Simulation summary

Formula & System & Functional & Remark & Result \\
\hline
unsupported (001) nanosheet comprising 6 cationic layers of t-HfO2 (P42/nmc) & indexing cell: 3.6 × 3.6 × 5.2 Å, surface substitution: O → 2 F, count on each face: 2 per 25 Å² cell & one-shot HSE06 on r2SCAN+rVV10 orbitals and geometries & not checked against measurements; it may have no barrier to the lower form; only metastable; the k-mesh can miss a band edge & two-surface average ionization energy (IE) 9.06 eV; mean of the top- and bottom-surface EAs 3.18 eV; calculated band gap (counting any surface states) 5.9 eV \\
freestanding (010)-oriented antipolar Pbca ZrO2 thin film with a thickness of 4 cation layers & hkl relative to a 10.1 Å × 5.3 Å × 5.1 Å cell, unpassivated & one-shot HSE06 on r2SCAN+rVV10 orbitals and geometries & not checked against measurements; the k-mesh can miss a band edge & two-surface average ionization energy (IE) 8.93 eV; mean of the top- and bottom-surface EAs 4.00 eV; calculated band gap (counting any surface states) 4.9 eV \\
vacuum-separated Hf0.5Zr0.5O2 (011) slab containing 12 cation planes and constructed from the non-centrosymmetric orthorhombic structure (space group Pca2_1) & polar axis: c, ordering: alternate Hf/Zr planes, positive face: F⁻ added, negative face: O → F, count on each face: 1 per 37 Å² cell & one-shot HSE06 on r2SCAN+rVV10 orbitals and geometries & not checked against measurements; the k-mesh can miss a band edge & ionization potential of the positively poled surface 9.03 eV; ionisation energy at the polarisation's negative face 6.84 eV; electron affinity (EA) on the face with positive polarisation charge 3.86 eV; electron affinity (negative polarization face) 1.67 eV; calculated band gap (counting any surface states) 5.2 eV \\
free-standing brookite TiO2(100) slab with 6 cation layers & 4 adsorbed H2O per face per 28 Å² surface unit cell, indices based on a 9.2 × 5.4 × 5.1 Å unit cell & HSE06 on r2SCAN+rVV10 geometries & not checked against measurements; some molecules are loosely bound and turn easily; sensitive to the arrangement of H; the k-mesh can miss a band edge & two-surface average ionization energy (IE) 7.46 eV; mean of the top- and bottom-surface EAs 3.59 eV; calculated band gap (counting any surface states) 3.9 eV \\